First-principles data

Cu3PSb (Pmm2)
functional: DFT-PBEsol
density of states within about 0.2 eV of the Fermi level: 0.345 states/eV per atom

orthorhombic ordered TiSi₀.₅Ge₀.₅ (Pmmm), -0.8% uniaxial strain along [100]
functional: DFT-PBEsol
density of states within about 0.2 eV of the Fermi level: 0.591 states/eV per atom
energy relative to the unstrained cell: 0.299 meV/atom
uniaxial stress, positive in tension: -1.066 GPa

orthorhombic YVCoAu (Amm2)
functional: DFT-PBE
density of states within about 0.2 eV of the Fermi level: 0.703 states/eV per atom
mean Fermi velocity: 2.299 10⁵ m/s

C15 YIr₂, -1% biaxial strain in the (001) plane
functional: vdW-DF
density of states within about 0.2 eV of the Fermi level: 0.557 states/eV per atom

NaPAsI (Pmm2), on the lattice of AgPAsI
functional: PBEsol+SOC
density of states within about 0.2 eV of the Fermi level: 0.291 states/eV per atom
mean Fermi velocity: 7.259 10⁵ m/s

monoclinic NbW₂CN₂ (C2), +1.5% shear strain between [100] and [010]
functional: DFT-PBEsol
density of states within about 0.2 eV of the Fermi level: 0.298 states/eV per atom
energy relative to the unstrained cell: 1.658 meV/atom
shear stress: 3.474 GPa

rhombohedral HfNbCN (R3m), +4.5% biaxial strain in the (0001) plane, other dimensions held
functional: DFT-PBE
density of states within about 0.2 eV of the Fermi level: 0.369 states/eV per atom
mean Fermi velocity: 6.160 10⁵ m/s

tetragonal RhCuAl₂ (P4/mmm)
functional: DFT-PBE
density of states within about 0.2 eV of the Fermi level: 0.311 states/eV per atom
mean Fermi velocity: 6.952 10⁵ m/s

hexagonal WTa₂N₃ (P6̄m2)
functional: rSCAN
density of states within about 0.2 eV of the Fermi level: 0.361 states/eV per atom

hexagonal LaZn₃Si₂ (P6/mmm), on the lattice of LaAg3Si2
functional: DFT-PBEsol
density of states within about 0.2 eV of the Fermi level: 0.491 states/eV per atom

monoclinic TaNb₂N₃ (Cm), -0.75% uniaxial strain along [010]
functional: DFT-PBEsol
density of states within about 0.2 eV of the Fermi level: 0.085 states/eV per atom
energy relative to the unstrained cell: 1.051 meV/atom
uniaxial stress, positive in tension: -4.135 GPa

B2 MgSc (Pm-3m), +0.8% uniaxial strain along [110]
functional: MS2
density of states within about 0.2 eV of the Fermi level: 1.053 states/eV per atom
mean Fermi velocity: 3.663 10⁵ m/s

cubic In₂O (Pn3̄m), at 2 GPa
functional: r²SCAN+D3(BJ)
density of states within about 0.2 eV of the Fermi level: 0.390 states/eV per atom

cubic Laves phase Au₂Na
functional: DFT-PBEsol
density of states within about 0.2 eV of the Fermi level: 0.227 states/eV per atom

TiSSe, 2D slab
functional: DFT-PBE
density of states within about 0.2 eV of the Fermi level: 0.251 states/eV per atom

tetragonal BeCuO₂ (I4̄2d)
functional: DFT-PBEsol
remark: doubtful
density of states within about 0.2 eV of the Fermi level: 0.360 states/eV per atom
spin polarisation near the Fermi level: -75.77 %

trigonal TiS₂ (P3̄m1)
functional: optB88-vdW
density of states within about 0.2 eV of the Fermi level: 0.126 states/eV per atom

WHfSSe3 (P3m1)
functional: rev-vdW-DF2
density of states within about 0.2 eV of the Fermi level: 0.225 states/eV per atom

tetragonal ordered Sn₀.₅Ge₀.₅ (I4̄m2), +2.4% biaxial strain in the (001) plane
functional: DFT-PBEsol
density of states within about 0.2 eV of the Fermi level: 0.137 states/eV per atom
energy relative to the unstrained cell: 7.398 meV/atom
mean in-plane stress, positive in tension: 1.702 GPa

tetragonal TiVO₄ (I4̄m2), -1% biaxial strain in the (110) plane
functional: PBEsol+U
density of states within about 0.2 eV of the Fermi level: 0.498 states/eV per atom
spin polarisation near the Fermi level: 100 %
largest spin moment on one atom: 1.103 μB

cubic FeNi₂ (Fd3̄m)
functional: LAK
density of states within about 0.2 eV of the Fermi level: 0.703 states/eV per atom
spin polarisation near the Fermi level: -65.47 %
largest spin moment on one atom: 3.317 μB

ReO3 (P6322), +3% biaxial strain in the (0001) plane
functional: RPBE
density of states within about 0.2 eV of the Fermi level: 0.242 states/eV per atom
energy relative to the unstrained cell: 18.36 meV/atom
mean in-plane stress, positive in tension: 8.418 GPa

tetragonal Co₂ZrSi₂ (I4/mmm), +1.5% shear strain between [100] and [001]
functional: DFT-PBE
density of states within about 0.2 eV of the Fermi level: 0.524 states/eV per atom
energy relative to the unstrained cell: 1.114 meV/atom
shear stress: 1.756 GPa

NbW2Mo3 (C2/m), +1.6% biaxial strain in the (001) plane, other dimensions held
functional: DFT-PBE
density of states within about 0.2 eV of the Fermi level: 0.492 states/eV per atom